| Formula | Symmetry | Case | Method | Remark | Result | experiment |
|---|---|---|---|---|---|---|
| YCoO3 | R-3c | (11-20) surface, 5.3 Å film | DFT-LDA | - | VBM depth below vacuum 5.21 eV | - |
| TiN(001) surface | - | 12.6 Å film | MACE-MPA-0 (machine-learned potential) | - | E_surf 1.25 J m⁻² | - |
| HfZrO₄(010) surface | Pc, No. 7 | 10.1 Å film | HSE06@PBE | - | calculated smallest valence-to-conduction band gap at the same k-point 5.304 eV | - |
| CaMg3F8 | Pm-3m | - | DFT (PBE) | doubtful: it includes the strain energy of another functional's geometry | E_f -3.51 eV per atom | - |
| ZnInAlO₄(112̄0) surface | R3m, No. 160 | 4.9 Å film | DFT (PBE) | - | conduction band minimum below the vacuum level 4.46 eV | - |
| InTe | - | lead at the indium position (PbIn) in a sheet, 5.56% Pb | DFT (PBE) | doubtful: the k-mesh, or the interpolation on it, may be too coarse | vacuum work function 4.45 eV | - |
| NaCl-type GdSb | - | - | r2SCAN meta-GGA | - | electronic DOS in a window of about ±0.4 eV centered on the Fermi energy 0.107 states/eV per atom; spin polarization near EF 23.63 %; maximum site-projected spin moment 7.041 μ_B | - |
| CuCo₂S₄ | I4₁/amd, No. 141 | bismuth at the copper position (BiCu), 1 in 4 | DFT (PBEsol) | - | energy of substitution 1.88 eV | - |
| Mg₂Sn(101̄0) surface | P6̄2m, No. 189 | 9.7 Å film | DFT-LDA | - | electronic DOS in a window of about ±0.2 eV centered on the Fermi energy 0.435 states/eV per atom | - |
| alpha-quartz GeO2 | P3221 | (0001) surface, 9.6 Å film | HSE06 hybrid DFT | - | calculated smallest valence-to-conduction band gap at the same k-point 5.158 eV | bulk GeO2 (hexagonal, quartz type, P3121): band gap = 6.6 eV |
| Sr₆AlInN₆ | P6̄, No. 174 | - | PW91 | - | E_f -0.94 eV per atom | - |
| alpha-cristobalite SiO2 | P41212 | - | DFT (PBE) | - | cell parameter a 5.092 Å; lattice constant c 7.113 Å | a = 4.971, c = 6.918 Å (tetragonal) |